Computed values

| Compound | Space group | Case | Functional | Result | expt. |
|---|---|---|---|---|---|
| cesium silver gadolinium bromide Cs2AgGdBr6 | Fm-3m | - | r²SCAN | calculated density 4.63 g/cm^3; decomposition energy (negative if stable) -7 meV/atom; cohesive energy 3.44 eV/atom | - |
| Fe-Rh compound Fe3Rh7 | Cmmm | - | r²SCAN | calculated density 10.99 g/cm^3; cohesive energy 5.31 eV/atom; Fermi-level density of states 0.906 per eV per atom | - |
| C3H7O3Br | P1 | no spin | r2SCAN+D4 | calculated density 1.83 g/cm^3 | - |
| lutetium magnesium selenide Lu2MgSe4 | Cmmm | - | r²SCAN | calculated density 6.56 g/cm^3; decomposition energy (negative if stable) 102 meV/atom; cohesive energy 4.75 eV/atom | - |
| gold tin fluoride AuSnF8 | Cc | - | r²SCAN | calculated density 5.55 g/cm^3; decomposition energy (negative if stable) 37 meV/atom; cohesive energy 3.16 eV/atom | - |
| Ti-Mo-Al compound Ti3MoAl2 | P-3m1 | - | GGA-PBE | calculated density 5.05 g/cm^3; decomposition energy (negative if stable) -32 meV/atom; cohesive energy 5.21 eV/atom; Fermi-level density of states 0.39 per eV per atom | - |
| tantalum rhenium osmium silicide Ta3ReOs2Si3 | Ima2 | - | GGA-PBE | calculated density 14.70 g/cm^3; decomposition energy (negative if stable) 23 meV/atom; cohesive energy 7.48 eV/atom; Fermi-level density of states 0.72 per eV per atom | - |
| La2ThSnSe3 | Cc | - | r2SCAN+rVV10 | calculated density 7.48 g/cm^3; decomposition energy (negative if stable) 102 meV/atom; cohesive energy 5.58 eV/atom | - |
| sodium beryllium silicide Na2BeSi3 | Pmma | - | r2SCAN+rVV10 | calculated density 1.92 g/cm^3; decomposition energy (negative if stable) 46 meV/atom; cohesive energy 3.43 eV/atom; Fermi-level density of states 0.08 per eV per atom | - |
| cesium indium bromide CsInBr4 | I-4 | - | r²SCAN | calculated density 4.05 g/cm^3; decomposition energy (negative if stable) 13 meV/atom; cohesive energy 2.81 eV/atom | - |
| barium zinc fluoride BaZn2F6 | P6_3/mcm | - | r²SCAN | calculated density 4.57 g/cm^3; decomposition energy (negative if stable) 22 meV/atom; cohesive energy 4.26 eV/atom | - |
| barium iron hydride BaFeH8 | I4_1/amd | no spin | r²SCAN | calculated density 3.36 g/cm^3; cohesive energy 2.70 eV/atom | - |
| LaFeAsN | P4/nmm | - | r²SCAN | calculated density 5.99 g/cm^3; cohesive energy 4.81 eV/atom; Fermi-level density of states 0.605 per eV per atom | - |
| thallium thorium telluride TlTh2Te6 | Amm2 | - | r2SCAN+rVV10 | calculated density 7.52 g/cm^3; decomposition energy (negative if stable) -21 meV/atom; cohesive energy 4.43 eV/atom; Fermi-level density of states 0.09 per eV per atom | - |
| Th-In compound ThIn | Cmcm | - | r²SCAN | calculated density 9.49 g/cm^3; decomposition energy (negative if stable) 23 meV/atom; cohesive energy 4.56 eV/atom; Fermi-level density of states 0.78 per eV per atom | - |
| lanthanum gold zinc germanide LaAuZnGe | Amm2 | - | r²SCAN | calculated density 9.08 g/cm^3; decomposition energy (negative if stable) 0 meV/atom; cohesive energy 3.93 eV/atom; Fermi-level density of states 0.42 per eV per atom | - |
| Ba4 Fe2 I5 S4 | I4/m | - | GGA-PBE | calculated density 4.76 g/cm^3; decomposition energy (negative if stable) -14 meV/atom; cohesive energy 3.92 eV/atom | - |
| rubidium potassium oxide RbK5O3 | I-4m2 | - | r²SCAN | calculated density 2.71 g/cm^3; decomposition energy (negative if stable) 35 meV/atom; cohesive energy 2.62 eV/atom | - |
| lutetium nickel silicide LuNi2Si | Cmcm | - | r²SCAN | calculated density 9.19 g/cm^3; decomposition energy (negative if stable) 42 meV/atom; cohesive energy 5.28 eV/atom; Fermi-level density of states 0.53 per eV per atom | - |
| C8H10S2 | P1 | - | r2SCAN+D4 | calculated density 1.38 g/cm^3; decomposition energy (negative if stable) 126 meV/atom | - |
| O4 Rb2 Sr1 | Ibam | - | r²SCAN | calculated density 3.57 g/cm^3; decomposition energy (negative if stable) 103 meV/atom; cohesive energy 3.56 eV/atom | - |
| lithium gold sulfide LiAuS | Cmme | - | r2SCAN+rVV10 | calculated density 6.98 g/cm^3; decomposition energy (negative if stable) 17 meV/atom; cohesive energy 3.61 eV/atom | - |
| barium cadmium iodide Ba2Cd2I | P-6m2 | - | r²SCAN | calculated density 5.17 g/cm^3; decomposition energy (negative if stable) -25 meV/atom; cohesive energy 2.40 eV/atom | - |
| mercury iron tungsten oxide Hg2FeWO6 | P1 | - | r2SCAN+U | calculated density 8.05 g/cm^3; decomposition energy (negative if stable) 74 meV/atom | - |
| rhombohedral Bi2Te3 | R-3m | - | r2SCAN+rVV10 | calculated density 7.59 g/cm^3; decomposition energy (negative if stable) -64 meV/atom; cohesive energy 2.79 eV/atom | density = 7.8587 g/cm³ (slightly Bi-rich), cohesive energy = 2.34 eV per atom (heats of formation) |
| calcium beryllium tungsten nitride Ca2BeWN4 | I-4 | - | r2SCAN+rVV10 | calculated density 5.27 g/cm^3; decomposition energy (negative if stable) 5 meV/atom; cohesive energy 5.61 eV/atom | - |
| Mo6 S2 Se6 Tl1 | R-3 | - | r²SCAN | calculated density 6.71 g/cm^3; cohesive energy 4.46 eV/atom; Fermi-level density of states 0.535 per eV per atom | - |
| scandium rhodium phosphide ScRhP | Pnma | - | GGA-PBE | calculated density 6.49 g/cm^3; decomposition energy (negative if stable) -145 meV/atom; cohesive energy 5.75 eV/atom; Fermi-level density of states 0.70 per eV per atom | - |
| Lu2NiSn | Fm-3m | - | r²SCAN | calculated density 10.24 g/cm^3; decomposition energy (negative if stable) 216 meV/atom; cohesive energy 4.57 eV/atom; Fermi-level density of states 0.44 per eV per atom | - |
| Li2BaSnS4 | I-42m | - | r²SCAN | calculated density 3.45 g/cm^3; cohesive energy 3.99 eV/atom | density = 3.52 g/cm³ (tetragonal, calculated from X-ray cell) |
| AgPb4O4Cl | P4/n | - | r2SCAN+rVV10 | calculated density 8.27 g/cm^3; decomposition energy (negative if stable) 11 meV/atom; cohesive energy 3.99 eV/atom | - |
| rubidium nickel fluoride RbNiF4 | P4/mmm | - | r2SCAN+U | calculated density 4.17 g/cm^3; decomposition energy (negative if stable) 68 meV/atom | - |